formula & symmetry & functional & volume [Å^3/atom] \\
\hline
Ru4Ni3 & C2/m & PET-OMat-S (machine-learned potential) & 13 \\